{"formula": "Cs2KFe(CN)6", "sg": "P21/c", "xc": "r2SCAN", "electron density-of-states effective mass [mₑ]": 15, "Nc at 300 K [cm⁻³]": 1.4e+21, "separation between the lowest conduction band and the next one of the same spin [eV]": 0.00, "exchange splitting between the conduction band minima of the two spin channels [eV]": 3.18, "valence band DOS mass [mₑ]": 14, "effective density of states for holes at T = 300 K [cm⁻³]": 1.3e+21}
{"formula": "orthorhombic RaFe2S3", "sg": "Amm2", "xc": "r2SCAN", "electron density-of-states effective mass [mₑ]": 16, "Nc at 300 K [cm⁻³]": 1.6e+21, "separation between the lowest conduction band and the next one of the same spin [eV]": 0.00, "effective mass of holes [mₑ]": 12, "valence band DOS mass [mₑ]": 11, "effective density of states for holes at T = 300 K [cm⁻³]": 8.9e+20}